| crystal | space group | theory | result |
|---|---|---|---|
| Na2 Se4 Si1 Zn1 | No. 82 | r²SCAN+rVV10 | density 3.78 g/cm³; cohesive energy 3.38 eV/atom |
| Pt2 Ra3 | No. 166 | r²SCAN | density 8.06 g/cm³; energy above competing phases 33 meV/atom; cohesive energy 3.81 eV/atom; states at Fermi level 0.34 per eV per atom |
| Ge3 Na3 Ni1 | No. 63 | r²SCAN+rVV10 | density 3.73 g/cm³; energy above competing phases 41 meV/atom; cohesive energy 3.10 eV/atom; states at Fermi level 0.22 per eV per atom |
| AlPS4 | P-42m | optB86b-vdW | density 2.01 g/cm³ |